Computed values

## polar orthorhombic hafnium(IV) oxide [Pca21], defect pair of a Mg substitutional on Hf and a Ta substitutional on Hf, defect charge 0, electron spin 1/2, point symmetry ~C1
r2SCAN on HSE06 geometries results
remark: this charge is never the stable one; the electron may be partly the host's own
combined contribution of all hafnium atoms to the net spin magnetisation: -0.03 electrons
combined contribution of all magnesium atoms to the net spin magnetisation: -0.01 electrons
combined contribution of all oxygen atoms to the net spin magnetisation: 1.03 electrons
combined contribution of all tantalum atoms to the net spin magnetisation: 0.00 electrons